First-principles data

With r2SCAN, we obtain for the (100) surface plane of BaMgY<sub>2</sub>O<sub>5</sub> (barium magnesium yttrium oxide) (space group Immm) (3.8 Å film) a surface energy of 1.2 J/m2.

With HSE06, we obtain for the (010) KGeF<sub>3</sub> surface (space group P2<sub>1</sub>/m) (11.2 Å film) a surface energy of 0.2 J/m2.